First-principles data

Q: What does HSE06 hybrid DFT give for InGa3N3Sb (Pm)?
A: The lowest optical phonon at the zone centre (negative if imaginary) is 71.61 cm⁻¹.

Task: estimate the HSE06 hybrid DFT result for hexagonal MnAu5 (P-62m, #189) (under an applied pressure of 9 GPa).
Answer: lowest optical phonon at the zone centre (negative if imaginary) 63.79 cm⁻¹

Q: What does DFT (PBEsol) give for rhombohedral In5N2P2As (R3m, #160) (+0.8% (0001) biaxial strain)?
A: The lowest optical phonon at the zone centre (negative if imaginary) is 32.16 cm⁻¹.

Q: What does DFT (PBEsol) give for delafossite AgAlO2 (R-3m, #166)?
A: The lowest optical phonon at the zone centre (negative if imaginary) is 99.66 cm⁻¹, the mean lattice thermal conductivity at 300 K is 43.69 W/(m K), the lattice thermal conductivity across the c axis at 300 K is 46.12 W/(m K), the lattice thermal conductivity along the c axis at 300 K is 38.83 W/(m K) and the mean lattice thermal conductivity at 300 K with a single isotope of each element is 44.20 W/(m K).

Task: estimate the PET-MAD-S 1.6 (machine-learned potential) result for orthorhombic In3BP2As2 (Amm2, #38).
Answer: lowest optical phonon at the zone centre (negative if imaginary) 43.24 cm⁻¹

Task: estimate the r2SCAN meta-GGA result for tetragonal Ti5Ru3 (P4/mmm, #123).
Answer: lowest optical phonon at the zone centre (negative if imaginary) 86.46 cm⁻¹

Q: What does DFT-LDA give for 2H-GaAs (under +4.5% shear between [0001] and [11-20])?
A: The lowest optical phonon at the zone centre (negative if imaginary) is 53.69 cm⁻¹.

Task: estimate the HSE12s result for trigonal Sc2HfIr2 (P-3m1, #164).
Answer: lowest optical phonon at the zone centre (negative if imaginary) 125.2 cm⁻¹

Task: estimate the DFT (PBEsol) result for ε-In2S3 (under +1.5% shear between [0001] and [1-100]).
Answer: lowest optical phonon at the zone centre (negative if imaginary) 61.85 cm⁻¹

Task: estimate the PET-OMAD-S (machine-learned potential) result for orthorhombic Ti2VAu (Ama2, #40).
Answer: lowest optical phonon at the zone centre (negative if imaginary) 100.8 cm⁻¹

Task: estimate the DFT (PBEsol) result for monoclinic Ca2AuGa3 (Cm, #8) (-0.8% strain applied along the [001] axis).
Answer: lowest optical phonon at the zone centre (negative if imaginary) 73.75 cm⁻¹

Q: What does DFT (PBEsol) give for orthorhombic InGaAsSb (Pmm2, #25) (-1.5% strain applied along the [100] axis)?
A: The lowest optical phonon at the zone centre (negative if imaginary) is 30.56 cm⁻¹.

Q: What does HSE06 hybrid DFT give for trigonal BaPtWO6 (P312, #149)?
A: The lowest optical phonon at the zone centre (negative if imaginary) is 85.37 cm⁻¹.

Q: What does DFT (PBEsol) give for AgCuIn2Te4 (I-4)?
A: The lowest optical phonon at the zone centre (negative if imaginary) is 39.47 cm⁻¹.

Task: estimate the r2SCAN meta-GGA result for TiMo2Mn (F-43m) (on the lattice of WMo2Mn).
Answer: lowest optical phonon at the zone centre (negative if imaginary) 218.5 cm⁻¹

Q: What does DFT (PBEsol) give for monoclinic ZrTiWSi6 (P2, #3)?
A: The lowest optical phonon at the zone centre (negative if imaginary) is 115.2 cm⁻¹, the electron-phonon coupling constant λ is 0.230 and the electrons' mean free path at 300 K is 14.81 nm.

Task: estimate the PET-OMAD-S (machine-learned potential) result for rhombohedral ordered Mg0.6Hg0.4Se (R3m, #160) (in the Cd3Hg2Se5 lattice).
Answer: lowest optical phonon at the zone centre (negative if imaginary) 17.90 cm⁻¹

Q: What does r2SCAN meta-GGA give for monoclinic PbCd2SeTe2 (Cm, #8) (+0.75% strain applied along the [010] axis)?
A: The lowest optical phonon at the zone centre (negative if imaginary) is 23.41 cm⁻¹, the mean electronic relative permittivity is 7.465 and the long-wavelength refractive index (mean over directions) is 2.732.

Q: What does MACE-MPA-0 (machine-learned potential) give for tetragonal Li2InGaSe4 (I-4, #82) (in the Li2InGaS4 lattice)?
A: The lowest optical phonon at the zone centre (negative if imaginary) is 54.82 cm⁻¹.

Task: estimate the r2SCAN meta-GGA result for monoclinic NbAs2 (C2/m, #12) (+1.5% (001) biaxial strain).
Answer: lowest optical phonon at the zone centre (negative if imaginary) 132.5 cm⁻¹

Q: What does DFT (PBEsol) give for tetragonal Mo2IrNiCu2Al2 (P-4m2, #115)?
A: The lowest optical phonon at the zone centre (negative if imaginary) is 66.22 cm⁻¹.

Task: estimate the PET-OMat-S (machine-learned potential) result for rhombohedral RbTlBa2Br6 (R3, #146).
Answer: lowest optical phonon at the zone centre (negative if imaginary) 32.52 cm⁻¹

Task: estimate the DFT (PBEsol) result for cubic ZrAuGa (F-43m, #216).
Answer: lowest optical phonon at the zone centre (negative if imaginary) 166.4 cm⁻¹ and birefringence (extraordinary less ordinary index) 0.000

Task: estimate the r2SCAN meta-GGA result for chalcopyrite CdSnP2 (I-42d) (+6.75% shear strain between [001] and [100]).
Answer: lowest optical phonon at the zone centre (negative if imaginary) 59.10 cm⁻¹